Crystal & Symmetry & Functional & Atomic volume [Å^3/atom] \\
\hline
BeZn3Te4 & I-42m, no. 121 & GGA-PBEsol & 26.4 \\